DFT results

InGaZnO<sub>4</sub> in the amorphous phase, Zn atom (bonded to 5 O; 3.68 Å from the defect) at an O vacancy holding one H (charge +1; as H on metal; the missing O was bonded to 3 In and 1 Zn; nearest metals In at 2.1 Å, In at 2.3 Å, In at 2.4 Å, Zn at 2.4 Å and Zn at 3.0 Å) / LAK on r2SCAN geometries (remark: such values missed their lab check; a learned potential made the glass) / ⁶⁷Zn C_Q 31.3 MHz